formula	space group	case	theory	remark	result
Mg2CdZnS4	I-42m	Ag substituting for Cd, 1 in 5	HSE06 hybrid DFT	-	unit cell dimension a 5.719 angstrom; c-axis length 11.01 angstrom; average distance from the impurity site to the 4 nearest atoms 2.508 angstrom; per-atom volume change ΔV/V0 -0.469 %
Hf2AlN MAX phase(11-20) surface	-	t_film = 7.9 Å	HSEsol	-	electronic DOS in a window of about ±0.2 eV centered on the Fermi energy 0.399 states/eV per atom
Ta9Zn2Pd25	Cm	close pair	rev-vdW-DF2	-	electronic DOS in a window of about ±0.4 eV centered on the Fermi energy 0.456 states/eV per atom
geikielite (MgTiO3)	-	Ir at the Ti position, 1 in every 8 substituted	DFT (PBEsol)	-	total magnetic moment per cell 0.998 Bohr magnetons; highest spin magnetic moment among all atomic sites 0.604 Bohr magnetons
ordered ReS0.5Se0.5Te	P-1	2D sheet, 1L	HISS	-	computed energy band gap 1.8 eV
InAl2N3(010) surface	Imm2	t_film = 14.6 Å	HSE06 hybrid DFT	-	average nearest-neighbor distance 1.899 angstrom; extent of the slab's atomic coordinates along the surface normal 13.17 angstrom; minimum distance between any two atoms 1.795 angstrom
Al4NP3	Cm	Ge at the Al position (site 3 of 4), 1 in every 16 substituted	r2SCAN meta-GGA	-	unit cell dimension a 12.18 angstrom; cell length b 3.677 angstrom; c-axis length 6.383 angstrom; ⟨dNN⟩ at the dopant site 2.015 angstrom; per-atom volume change ΔV/V0 0.191 %
Nb5Mo4Ru	P4/mmm	-	SevenNet-l3i5 (machine-learned potential)	-	lowest Γ-point phonon frequency excluding acoustic modes (imaginary reported as negative) 44.84 cm⁻¹
V2CGe	R3m	neutral vacancy on the vanadium sublattice (site 1 of 2), 28-atom cell, μi = μi(pure element)	DFT-LDA	doubtful: it includes the strain energy of another functional's geometry	defect formation enthalpy ΔHf 3.3 eV
Ir2Pt2Cu3	P-1	-	PET-OMat-S (machine-learned potential)	-	atomic volume 14 Å³ per atom
beta-Ni2P2O7(110) surface	-	t_film = 14.9 Å	sX-LDA	not the ground state	VBM depth below vacuum 8.7 eV
Y3Al	Pm-3m	(111) surface, 10.9 Å film	PET-MAD-S 1.6 (machine-learned potential)	-	surface energy per unit area 1.1 J/m^2